Formula	Space group	Functional	Result
In2S8Ti3	C2/m	DFT (r2SCAN)	stiffness coefficient c44 28.0 GPa; stiffness coefficient c55 23.1 GPa; stiffness coefficient c66 26.3 GPa; stiffness coefficient c15 5.3 GPa; stiffness coefficient c25 -7.1 GPa; stiffness coefficient c35 -8.8 GPa
In6IrSb2	P-62m	r²SCAN+rVV10	stiffness coefficient c11 78.5 GPa; stiffness coefficient c12 76.7 GPa; stiffness coefficient c13 47.1 GPa; stiffness coefficient c33 94.2 GPa; stiffness coefficient c44 21.8 GPa